DFT results

With PBE, we obtain for neutral Li at an interstitial site (Li$_\text{i}$) in YLuTa$_{2}$O$_{8}$ (P2, #3) (relative to the pure elements, supercell of 24 atoms) a formation energy E$_{f}$ of 0.8 eV.
Calculations on a neutral Ni vacancy (next to 4 Co and 8 Ni) in MnCoNi6 (P4/mmm) (32-atom cell, from the pure elements) with PBE (remark: doubtful: it includes the strain energy of another functional's geometry) yield a formation energy E$_{f}$ of 1.6 eV.
With PBEsol, we obtain for a neutral missing O atom (v$_\text{O}$) in MgZnO$_{2}$ (P-4m2, #115) (relative to the pure elements, supercell of 32 atoms) a formation energy E$_{f}$ of 4.8 eV.
Calculations on MgZnCl4 (C2/m) with PBE+D3(BJ) (remark: doubtful) yield a hole effective mass m$_{h}$* harmonically averaged over directions of 1.360 m_0.